an O vacancy with added 2 F near the interface of amorphous HfO2 on amorphous In3GaZn2O8, 0.1 Å into the amorphous HfO2 from interface 1 | DFT-HSE06 (remark: one site in one model; not checked against measurements) | binding energy against dissociation into 2 free F atoms (positive = bound), with charge 0 conserved 10.99 eV
an O vacancy with added 2 F near the interface of amorphous Al2O3 on amorphous InGaZnO4, 2.0 Å into the amorphous Al2O3 from interface 2 | DFT-r2SCAN (remark: one site in one model; not checked against measurements) | binding energy against dissociation into 2 free F atoms (positive = bound), with charge 0 conserved 11.97 eV
O vacancy with added 2 F near the interface of amorphous SiO2 on amorphous InGaZnO4 (model 2), within non-crystalline InGaZnO4, 0.5 Å from interface no. 1 | HISS (remark: one site in one model; includes a wider rearrangement of the stack; a lower structure may be missing; not checked against measurements) | E_bind(2 F) referenced to free atoms, positive for binding, at E_F = E_V of a-InGaZnO4 3.98 eV | binding energy of 2 F relative to free atoms (positive = bound), with the Fermi level at midgap of amorphous InGaZnO4 7.53 eV
complex of one oxygen vacancy and 2 fluorine atoms near the a-HfO2/a-InGaZnO4 interface, within non-crystalline InGaZnO4, 6.3 Å from interface no. 1 | HISS (remark: one site in one model; includes a wider rearrangement of the stack; not checked against measurements) | binding energy against dissociation into 2 free F atoms (positive = bound), with charge 0 conserved 8.99 eV | total energy gain from adding 2 free F atoms, with the Fermi level at the bottom of the conduction band of amorphous InGaZnO4 8.99 eV